Simulation summary

DFT-r2SCAN run on orthorhombic CrRh6Zn5 in Cmmm finished: magnetic moment per atom = 0.2 μ_B/atom
r2SCAN+U run on Ni2SbO3 in P-1 finished: magnetic moment per atom = 0.0 μ_B/atom
DFT-r2SCAN run on TaCoB in P21/m finished: magnetic moment per atom = 0.0 μ_B/atom
DFT-r2SCAN run on Y2Mn4Cu3C3 in C2/c finished: magnetic moment per atom = 0.0 μ_B/atom
DFT-r2SCAN run on Ca2VIr3 in P63/mmc finished: magnetic moment per atom = 0.0 μ_B/atom
DFT-r2SCAN run on orthorhombic EuMgF4 in Cmcm finished: magnetic moment per atom = 1.2 μ_B/atom
DFT-r2SCAN run on monoclinic MnFeS3 in P2_1/m finished: magnetic moment per atom = 0.0 μ_B/atom
DFT-r2SCAN run on RbNpN2 in C2/m finished: magnetic moment per atom = 0.5 μ_B/atom
r2SCAN+U run on trigonal SrCoRuO6 in P312 finished: magnetic moment per atom = 0.0 μ_B/atom
DFT-r2SCAN run on rhombohedral Y3O in R-3c finished: magnetic moment per atom = 0.0 μ_B/atom
r2SCAN+U run on tetragonal Ca2NiF6 in P4_2/mnm finished: magnetic moment per atom = 0.2 μ_B/atom
DFT-r2SCAN run on Cs2Cu(SeO3)2 in C2/m finished: magnetic moment per atom = 0.0 μ_B/atom